Calculated properties

Q: What does r2SCAN meta-GGA give for SrMg2Au4Zn [R-3m] (remark: metallic, and in good metals electrons carry most of the heat)?
A: The Pugh's ductility index (B/G) is 3.01, the speed of longitudinal sound waves is 3.12 km s⁻¹, the transverse speed of sound is 1.50 km s⁻¹, the average sound speed v_avg is 1.68 km s⁻¹, the Debye characteristic temperature is 183 K and the lower limit of lattice thermal conductivity is 0.45 W/(m K).

Task: estimate the r2SCAN+U result for KCeP4O12 [P2_1].
Answer: Pugh's ductility index (B/G) 1.36, speed of longitudinal sound waves 5.25 km s⁻¹, transverse speed of sound 3.19 km s⁻¹, average sound speed v_avg 3.53 km s⁻¹, Debye characteristic temperature 436 K and lower limit of lattice thermal conductivity 1.1 W/(m K)

Q: What does r2SCAN meta-GGA give for Mn2As3 [C2/m] (remark: metallic, and in good metals electrons carry most of the heat)?
A: The Pugh's ductility index (B/G) is 1.67, the speed of longitudinal sound waves is 4.32 km s⁻¹, the transverse speed of sound is 2.49 km s⁻¹, the average sound speed v_avg is 2.77 km s⁻¹, the Debye characteristic temperature is 312 K and the lower limit of lattice thermal conductivity is 0.74 W/(m K).

Task: estimate the r2SCAN meta-GGA result for ZrVAs [I4/mmm] (remark: metallic, and in good metals electrons carry most of the heat).
Answer: Pugh's ductility index (B/G) 1.98, speed of longitudinal sound waves 5.83 km s⁻¹, transverse speed of sound 3.21 km s⁻¹, average sound speed v_avg 3.58 km s⁻¹, Debye characteristic temperature 415 K and lower limit of lattice thermal conductivity 1.0 W/(m K)